First-principles data

Q: What does Meep, on r2SCAN give for Ho3Ag4Sn4 in Immm?
A: The wire-grid extinction ratio at 193 nm is 12.4 dB and the wire-grid transmittance at 193 nm is 26 %.